Compound & Symmetry & System & Method & Result \\
\hline
rhombohedral AuInO2 & R-3m, rhombohedral & - & MACE-MPA-0 (machine-learned potential) & lowest zone-center optical phonon frequency (negative if imaginary) 84.87 cm⁻¹ \\
trigonal AlYO3 & P3m1, trigonal & -1% biaxial strain in the (0001) plane & PBEsol & out-of-plane strain normal to (0001) 1.659 % \\
trigonal MoVS2Se2 & P3m1, trigonal & - & LAK & near-Fermi-level density of states (DOS, window half-width ≈ 0.2 eV) 0.127 states/eV per atom; spin polarization near EF -62.33 %; highest spin moment of any atom 0.971 μ_B \\
PbFe2SnO6 & R3 & -0.8% uniaxial strain along [0001] & PBEsol & average strain perpendicular to the loading direction 0.182 % \\